{"compound": "Co2Ag2CuRu", "space_group": "C2/m", "method": "PBEsol+DMFT", "highest long-lived on-site d-electron moment in the paramagnetic (PM) phase [μ_B]": 1.291, "largest instantaneous d-shell moment m_inst [μ_B]": 1.767, "quasi-particle mass in units of the bare band mass": 2.524}